According to DFT (r2SCAN), Sc2In4O9 (space group P-3c1) has a mass per unit volume of 6.19 g/cm3 and an E_coh per atom of 5.37 eV/atom.

At the DFT (r2SCAN) level, CrHo2O6 (space group P21/m, monoclinic) (spin-paired calculation) (remark: 4f levels left out) shows a calculated minimum direct band gap of 2.18 eV.

At the r²SCAN+D4 level, BiBr3 (space group Cmcm, orthorhombic) shows an effective mass of electrons of 0.46 mₑ.

At the DFT (r2SCAN) level, Na3AsS3 (space group R3c) (remark: without LO-TO splitting) shows a maximum zone-center phonon frequency (no LO-TO splitting) of 365 cm^-1.

At the DFT-PBEsol level, PtLi2H2 (space group I4/mmm, tetragonal) shows a lowest principal resistivity ρ_min at 300 K (phonon scattering only) of 3.41 micro-ohm cm, a resistivity anisotropy ρ_max/ρ_min of 22.82, an electron-phonon resistivity at 77 K in the Ziman approximation of 0.80 micro-ohm cm, a phonon-limited TCR at 300 K of 0.462 % per K, a τ_Drude(300 K) of 45.0 fs and a Drude plasma frequency ωp from PBEsol of 4.27 eV.

According to hybrid DFT (HSE06), Pb2PoO3(TeO3) (space group P21) has a calculated band-gap energy of 3.39 eV.

At the DFT (r2SCAN) level, Ga3PdIr2Ti3 (space group P-62m, hexagonal) shows a formation energy of -0.83 eV/atom.

At the a calculation of effective masses (r²SCAN on HSE06's structure, without spin-orbit coupling) level, HgSiO3 (space group R-3, rhombohedral) shows a smallest principal effective mass of holes of 0.85 mₑ, an effective hole mass mh* along the direction of largest mass of 2.25 mₑ, a splitting between the top two valence bands at the VBM of 0.48 eV, a smallest splitting between the lowest and next conduction bands near the conduction band minimum of 4.08 eV and a smallest energy separation to the next band among states near the valence band maximum of 0.04 eV.